Zr3O (P6222), (10-13) surface
functional: DFT (PBEsol)
surface energy σ: 1.87 J/m^2

Y2Rh2IrAuHg2(101) (No. 47)
functional: r2SCAN+rVV10
surface energy σ: 1.72 J/m^2

PaCo2(103) (No. 141)
functional: DFT (r2SCAN)
remark: perhaps lowered by a distortion
surface energy σ: 1.33 J/m^2

YMn2GaGe (I4mm), (105) surface
functional: DFT (r2SCAN)
surface energy σ: 1.41 J/m^2

BePdW2O8(114) (No. 84)
functional: DFT (r2SCAN)
surface energy σ: 0.48 J/m^2

LiFe6Ge4(10-11) (No. 166)
functional: DFT (r2SCAN)
surface energy σ: 1.32 J/m^2

ordered MoFeGe0.25Si0.75(100) (No. 31)
functional: DFT (r2SCAN)
surface energy σ: 2.56 J/m^2

CrFeB2(102) (No. 26)
functional: DFT (PBEsol)
surface energy σ: 2.84 J/m^2

Lu2Fe9Ga(10-12) (No. 187)
functional: DFT (r2SCAN)
surface energy σ: 1.97 J/m^2

Nd2MgTiO6 (P21/c), (10-1) surface
functional: DFT (r2SCAN)
surface energy σ: 1.48 J/m^2

ZrNbFe2Co2Ga2(100) (No. 115)
functional: r2SCAN+rVV10
surface energy σ: 2.36 J/m^2

Mn3CoGe (P213), (201) surface
functional: DFT (r2SCAN)
surface energy σ: 1.72 J/m^2

Cs2MnVSe4(101) (No. 93)
functional: r2SCAN+rVV10
surface energy σ: 0.45 J/m^2

KSrTiRuO6(101) (No. 47)
functional: DFT (r2SCAN)
surface energy σ: 1.08 J/m^2

CaFe2Ge2(40-1) (No. 12)
functional: DFT (r2SCAN)
surface energy σ: 1.04 J/m^2

Cr2Mn2Ir3Pt(100) (No. 25)
functional: DFT (r2SCAN)
surface energy σ: 2.15 J/m^2

OsSb2O6 (C2/c), (100) surface
functional: DFT (r2SCAN)
surface energy σ: 0.60 J/m^2

BaCaSi(101) (No. 62)
functional: DFT (r2SCAN)
surface energy σ: 0.58 J/m^2

ThVO4(213) (No. 88)
functional: DFT (r2SCAN)
surface energy σ: 1.10 J/m^2

Ni2InRuO6 (R3), (10-17) surface
functional: r2SCAN+U
remark: may be polar
surface energy σ: 1.34 J/m^2

Ti4Cr2InSn(112) (No. 115)
functional: DFT (r2SCAN)
surface energy σ: 1.67 J/m^2

AcFeNi2(10-14) (No. 166)
functional: DFT (PBEsol)
surface energy σ: 1.44 J/m^2

half-Heusler LiInGe(110) (No. 216)
functional: DFT (r2SCAN)
surface energy σ: 0.70 J/m^2

PdS2O7(310) (No. 63)
functional: r2SCAN+rVV10
surface energy σ: 0.18 J/m^2